DFT results

According to rigid-ion Morse (force field), Mg4Zn3NiO8 (#156) (remark: doubtful: the cell and its end members may not have kept one structure) has an enthalpy of mixing ΔH_mix from the P3m1 end members MgZnO2 and MgNiO2 of 10.26 meV atom⁻¹.